Computed values

compound & symmetry & system & method & remark & result \\
\hline
CaZrSi2O7 & C2 & (001) face, half a layer of O termination above Si & DFT-r2SCAN & - & Δz of surface O (positive away from the slab center) 1.07 Å \\
zirconium trisulfide & Cmcm & (170) face, S termination above S, S, Zr, S and Zr & r²SCAN+rVV10 & - & Δz of surface S (positive away from the slab center) 0.00 Å \\
BaAg6F12 & R-3m & (10-11) face, half a layer of BaF2 termination above F & DFT-r2SCAN & - & Δz of surface F (positive away from the slab center) -0.11 Å; Δz of surface Ba (positive away from the slab center) -0.43 Å \\
zinc hexafluorostannate & R-3 & (01-12) face, half a layer of F termination above 2 F and ZnSn & DFT-r2SCAN & - & Δz of surface F (positive away from the slab center) 0.06 Å \\
Zr6CON & P42nm & (100) face, 3 Zr termination above CON & DFT-r2SCAN & - & Δz of surface Zr (positive away from the slab center) -0.29 Å \\
Mg2TaN3 & C2/m & (111) face, MgTaN2 termination above N & DFT-r2SCAN & - & Δz of surface N (positive away from the slab center) 0.07 Å; Δz of surface Ta (positive away from the slab center) -0.20 Å; Δz of surface Mg (positive away from the slab center) -0.04 Å \\
YB3O6 & Ibam & (011) surface, ending in O over O and B & DFT-r2SCAN & - & Δz of surface O (positive away from the slab center) 0.01 Å \\
Sr(BF4)3 & P63/m & (10-10) surface, ending in half a plane of F over half a plane of F and B & DFT-r2SCAN & The work function lies outside the usual range, so it may be wrong & Δz of surface F (positive away from the slab center) 0.25 Å \\
NbIrSi & Pnma & (210) surface, ending in Si over Nb & DFT-r2SCAN & - & Δz of surface Si (positive away from the slab center) 0.01 Å \\
In2TeSe4 & I4/m & (110) surface, ending in half a plane of Te over Se & r²SCAN+rVV10 & - & Δz of surface Te (positive away from the slab center) -0.42 Å \\
ZnHfN2 & I41/amd & (001) surface, ending in N over ZnHf & DFT-r2SCAN & - & Δz of surface N (positive away from the slab center) 0.03 Å \\
CaCu2S2 & P-3m1 & (10-12) face, S termination above Cu & DFT-r2SCAN & - & Δz of surface S (positive away from the slab center) 0.03 Å \\
Sr2MgGe2O7 melilite & - & (001) face, 2 Sr termination above 2 O & DFT-r2SCAN & - & Δz of surface Sr (positive away from the slab center) -0.43 Å \\
Sr3SnS4 & I4/mmm & (100) surface, ending in Sr3SnS4 over Sr3SnS4 & r²SCAN+rVV10 & - & Δz of surface Sr (positive away from the slab center) -0.02 Å; Δz of surface Sn (positive away from the slab center) -0.08 Å \\
tantalum pentoxide & Pmmn & (100) face, Ta2O5 termination above Ta2O5 & DFT-r2SCAN & - & Δz of surface Ta (positive away from the slab center) -0.06 Å \\
TbAl4 & Imma & (100) face, TbAl4 termination above TbAl4 & DFT-r2SCAN & - & Δz of surface Tb (positive away from the slab center) -0.04 Å \\
HgCd2Te2Se & Cmc21 & (110) surface, ending in HgCdTeSe over Cd & r²SCAN+rVV10 & - & Δz of surface Te (positive away from the slab center) 0.23 Å; Δz of surface Cd (positive away from the slab center) -0.57 Å; Δz of surface Hg (positive away from the slab center) -0.52 Å; Δz of surface Se (positive away from the slab center) 0.09 Å \\
SrCo2Ge2 & I4/mmm & (001) surface, ending in half a plane of Sr over Ge & DFT-r2SCAN & - & Δz of surface Sr (positive away from the slab center) -0.24 Å \\
Fe4O5 & Cmcm & (130) surface, ending in half a plane of FeO over FeO, O, Fe, O, FeO and FeO & r²SCAN+U & - & Δz of surface Fe (positive away from the slab center) -0.29 Å; Δz of surface O (positive away from the slab center) -0.04 Å \\
L12 MgAg3 & - & (111) face, MgAg3 termination above MgAg3 & DFT-r2SCAN & - & Δz of surface Mg (positive away from the slab center) 0.06 Å; Δz of surface Ag (positive away from the slab center) -0.05 Å \\
ordered Mg0.5Zn1.5Ga & Immm & (011) face, Zn termination above Mg & DFT-r2SCAN & - & Δz of surface Zn (positive away from the slab center) -0.86 Å \\
barium magnesium fluoride & Cmc21 & (100) face, BaMgF4 termination above BaMgF4 & DFT-r2SCAN & - & Δz of surface Ba (positive away from the slab center) -0.08 Å; Δz of surface Mg (positive away from the slab center) -0.16 Å \\
ScTaRu2 & P4/mmm & (101) face, half a layer of Sc termination above Ru & DFT-r2SCAN & - & Δz of surface Sc (positive away from the slab center) -0.04 Å \\
BaFe2(SeO3)4 & P2/c & (10-2) surface, ending in half a plane of Fe over Se & r²SCAN+U & - & Δz of surface Fe (positive away from the slab center) -1.73 Å \\